Calculations on AsPdSb in P2$_{1}$3, No. 198 with r²SCAN yield an absorption of a small sphere in water (400 to 700 nm) of 9.0 μm²/μm³ and an absorption of a small sphere in water (700 to 1350 nm) of 2.8 μm²/μm³.
Calculations on LiV2O6H in C2/c with r²SCAN yield a mean Bader charge (Li) of 0.92 e, a mean Bader charge (V) of 2.30 e, a mean Bader charge (O) of -1.03 e and a mean Bader charge (H) of 0.66 e.
With r²SCAN, we obtain for Al$_{4}$Ni$_{2}$PtRu in R$\bar{3}$m, No. 166 a unscreened plasma energy of free electrons of 5.14 eV, a least unscreened plasma energy over polarisations of 4.77 eV, a lowest plasmon of 20.28 eV, a plasmonic quality −ε1/ε2 at 633 nm of 0.56, a sunlight absorbed by an opaque piece of 38 % and a daylight through a 10 nm film of 41 %.
With r2SCAN+rVV10, we obtain for AgBi$_{4}$La$_{2}$Rh in P$\bar{4}$m2, No. 115 a formation energy of -0.66 eV per atom.